First-principles data

| compound | symmetry | system | method | remark | magnetic moment [μB/atom] | expt. |
|---|---|---|---|---|---|---|
| InCrO3 | Pnma | - | HISS | not the ground state | 0.60 | - |
| Mn2CoZn (110) | F-43m | 6.0 Å film | AM05 | doubtful | 0.99 | - |
| IrCoCuAl | - | (110) film, about 8 Å thick, with Ru for the outermost Al | HSE06 hybrid DFT | - | 0.84 | - |
| Fe4PtNi | - | (110)-cut slab, about 8 Å thick (on the ordered crystal's own axes), with Ru for the outermost Fe | HSE06 hybrid DFT | - | 1.42 | - |
| Mn4FeCo3Al4 | I4mm | - | DFT (PBEsol) | - | 0.56 | - |
| TiPtAg | P2/m | - | r²SCAN-L | - | 0.34 | - |
| Fe2Co3Ni2 (100) | C2/m | 11.5 Å film | TM | - | 1.74 | - |
| VCo2Ga | Fm-3m | - | DFT-LDA | - | 0.49 | saturation moment per atom = 0.48 μB (L2_1 Heusler) |